DFT results

[BEEF-vdW] ordered Hf₀.₂₅Zr₀.₇₅O₂ in P1, triclinic: ΔH_mix relative to HfO₂ (P21/c) and ZrO₂ (P21/c) = 0.683 meV atom⁻¹